r2SCAN+U+rVV10 predicts that CsCoScCl6 (#5) has a magnetic moment of 0.33 Bohr magnetons per atom.